DFT (PBEsol) gives Sc2InGaN4 [Pmm2] a highest zone-centre vibration of the computed cell of 626.6 cm⁻¹.